{"formula": "diamond cubic Si", "sg": "Fd-3m", "case": "Sn on Si's site next to a vacancy of Si, charge -1, spin 1/2, about C2h symmetry, nucleus: Si with 4 Si at 2.36 to 2.38 Å, 6.69 Å from the atom with the most spin, mean of 2 alike", "xc": "r2SCAN on HSE06 geometries", "remark": "sensitive to the k-mesh; the isotropic part lacks core polarization", "²⁹Si isotropic hyperfine coupling constant [MHz]": 5.51, "axial spin-dipolar term b of the ²⁹Si A-tensor (A∥ = a_iso + 2b) [MHz]": 0.62}